First-principles data

DD-PBE0 on HSE06 geometries gives a Sb substitutional on Hf in ordered Hf₀.₅Zr₀.₅O₂ (Pc) (polar orthorhombic phase, Hf and Zr in alternate (001) planes, charge -2, spin 1/2, about C1 symmetry, nucleus: Zr with 7 O at 2.08 to 2.29 Å, 3.33 Å from the atom with the most spin) (remark: this charge is never the stable one; a lower, rearranged state exists) an atomic spin population (Voronoi partitioning) of 0.251 electrons.
r²SCAN on HSE06 geometries gives the Cr interstitial in Si (elemental silicon) (charge +1, spin 5/2, about Td symmetry, nucleus: Si with 4 Si at 2.35 to 2.36 Å, 4.53 Å from the atom with the most spin, mean of 12 alike) an atomic spin population (Voronoi partitioning) of 0.008 electrons.
DFT-HSE06 gives a N substitutional on O in rutile tin(IV) oxide (charge +1, spin 1, about Cs symmetry, nucleus: Sn with 5 O at 1.99 to 2.06 Å and 1 N at 2.43 Å, 2.43 Å from the atom with the most spin) (remark: this charge is never the stable one) an atomic spin population (Voronoi partitioning) of 0.006 electrons, a s-projected spin magnetization within the atom's PAW sphere of -0.012 electrons, a site-projected net spin of p character (PAW sphere) of -0.006 electrons, a d contribution to the site's PAW-sphere spin magnetisation of 0.023 electrons and a f-orbital spin population in the atom's PAW sphere of 0.004 electrons.
DFT-HSE06 gives the Ni interstitial in 4H-carborundum (P6₃mc) (4H polytype, charge +2, spin 1, about C3v symmetry, nucleus: Si with 4 C at 1.85 to 1.94 Å and 1 Ni at 2.56 Å, 2.56 Å from the atom with the most spin, mean of 3 alike) an atomic spin population (Voronoi partitioning) of 0.004 electrons, a s-projected spin magnetization within the atom's PAW sphere of 0.001 electrons, a site-projected net spin of p character (PAW sphere) of 0.003 electrons and a d contribution to the site's PAW-sphere spin magnetisation of 0.001 electrons.
DD-PBE0 on HSE06 geometries predicts that a silicon–oxygen divacancy in hafnon (hafnium(IV) silicate) (charge -1, spin 1/2, about C1 symmetry, nucleus: Si with 4 O at 1.62 to 1.63 Å, 3.74 Å from the atom with the most spin) (remark: this charge is never the stable one) has an atomic spin population (Voronoi partitioning) of 0.009 electrons.
r²SCAN on HSE06 geometries predicts that a N-on-Si antisite in beta-trisilicon tetranitride (charge 0, spin 1/2, about C1 symmetry, nucleus: Si with 4 N at 1.72 to 1.79 Å, 2.76 Å from the atom with the most spin) has an atomic spin population (Voronoi partitioning) of 0.009 electrons.
DFT-HSE06 predicts that an Al substitutional on La in hexagonal lanthanum sesquioxide (P3̄m1) (charge -1, spin 1/2, about Cs symmetry, nucleus: La with 7 O at 2.34 to 2.88 Å, 3.74 Å from the atom with the most spin) (remark: the cell is far too small for this state) has an atomic spin population (Voronoi partitioning) of 0.106 electrons, a s-projected spin magnetization within the atom's PAW sphere of 0.001 electrons, a site-projected net spin of p character (PAW sphere) of 0.004 electrons, a d contribution to the site's PAW-sphere spin magnetisation of 0.045 electrons and a f-orbital spin population in the atom's PAW sphere of 0.009 electrons.
DFT-HSE06 predicts that interstitial Li in monoclinic HfO2 (P21/c) (charge 0, spin 1/2, about C1 symmetry, nucleus: Hf with 7 O at 2.05 to 2.26 Å, 5.62 Å from the atom with the most spin) (remark: this charge is never the stable one) has an atomic spin population (Voronoi partitioning) of 0.010 electrons, a s-projected spin magnetization within the atom's PAW sphere of 0.001 electrons and a d contribution to the site's PAW-sphere spin magnetisation of 0.009 electrons.
r²SCAN on HSE06 geometries gives a vacancy in Ge (germanium) (at the measured lattice, charge -1, spin 1/2, about Cs symmetry, nucleus: Ge with 3 Ge at 2.48 to 2.57 Å, 3.49 Å from the atom with the most spin, mean of 2 alike) (remark: probably depends on the cell's size; sensitive to the k-mesh) an atomic spin population (Voronoi partitioning) of 0.028 electrons.
DFT-HSE06 predicts that a complex of an O self-interstitial and a C substitutional on Si in alpha-quartz silicon(IV) oxide (P3₂21) (charge +1, spin 1/2, about C1 symmetry, nucleus: Si with 4 O at 1.61 to 1.62 Å, 3.75 Å from the atom with the most spin) has an atomic spin population (Voronoi partitioning) of 0.000 electrons.
DD-PBE0 on HSE06 geometries predicts that an oxygen–indium divacancy in bixbyite diindium trioxide (Ia3̄) (charge 0, spin 1/2, on the In site with 6 O at a mean 2.19 Å, about C1 symmetry, nucleus: In with 6 O at 2.05 to 2.28 Å, 2.28 Å from the atom with the most spin) (remark: this charge is never the stable one) has an atomic spin population (Voronoi partitioning) of -0.004 electrons.
DFT-HSE06 predicts that a Fe substitutional on Ti in anatase (titanium(IV) oxide) (charge +1, spin 3/2, about D2d symmetry, nucleus: Fe with 6 O at 1.85 to 1.86 Å, part of the defect and with the most spin) (remark: a lower, rearranged state exists) has an atomic spin population (Voronoi partitioning) of 2.884 electrons, a s-projected spin magnetization within the atom's PAW sphere of 0.015 electrons, a site-projected net spin of p character (PAW sphere) of 0.033 electrons and a d contribution to the site's PAW-sphere spin magnetisation of 2.823 electrons.
r²SCAN on HSE06 geometries predicts that a complex of the F interstitial and a P substitutional on N in GaN (gallium mononitride) (charge 0, spin 1/2, about Cs symmetry, nucleus: F with 1 P at 2.07 Å, 3 Ga at 2.08 to 2.11 Å and 2 N at 2.36 Å, part of the defect, 2.07 Å from the atom with the most spin) (remark: this charge is never the stable one) has an atomic spin population (Voronoi partitioning) of 0.132 electrons.
PBEsol on HSE06 geometries gives a vacancy of O next to a vacancy of O in monoclinic ZrO2 (P21/c) (charge +1, spin 1/2, on the O site with 4 Zr at a mean 2.21 Å and the O site with 3 Zr at a mean 2.09 Å, about C1 symmetry, nucleus: Zr with 7 O at 2.06 to 2.27 Å, 3.41 Å from the atom with the most spin) an atomic spin population (Voronoi partitioning) of 0.006 electrons.
PBEsol on HSE06 geometries gives an Y vacancy in cubic yttrium sesquioxide (Ia3̄) (charge +2, spin 3/2, on the Y site with 6 O at a mean 2.28 Å, about C2 symmetry, nucleus: Y with 6 O at 2.20 to 2.40 Å, 2.4 Å from the atom with the most spin, mean of 2 alike) (remark: the state is in doubt; the ground state is unsure) an atomic spin population (Voronoi partitioning) of -0.005 electrons.
DFT-HSE06 gives O on As's site next to a vacancy of Ga in zinc-blende GaAs (F-43m) (charge -1, spin 1/2, about Cs symmetry, nucleus: As with 4 Ga at 2.45 to 2.47 Å, 4.16 Å from the atom with the most spin, mean of 2 alike, the lower in isotropic coupling's size of 2 such) an atomic spin population (Voronoi partitioning) of 0.021 electrons and a site-projected net spin of p character (PAW sphere) of 0.012 electrons.